Simulation summary

Crystal  Space group  Case  Theory  Remark  Result
4H-carborundum  P6_3mc, No. 186  gallium-hydrogen pair (Ga_Si–H_i), 4H, Si(k) site, q = -1, S = 1/2, approx. Cs symmetry  PBEsol on HSE06 geometries  this charge is never the stable one  net spin on all the C atoms 0.37 electrons; net spin on all the Ga atoms 0.01 electrons; net spin on all the H atoms 0.42 electrons; net spin on all the Si atoms 0.20 electrons
C  Fd-3m  Ni on C's site, charge -2, spin 1, about C3v symmetry  hybrid DFT (HSE06)  -  net spin on all the C atoms 0.80 electrons; net spin on all the Ni atoms 1.20 electrons